Calculations on trigonal TiMo3Si2C6 (P3m1) (+1.5% uniaxial strain along [0001], other dimensions held) with r²SCAN yield a lowest optical phonon at the zone centre (negative if imaginary) of 50.92 cm⁻¹.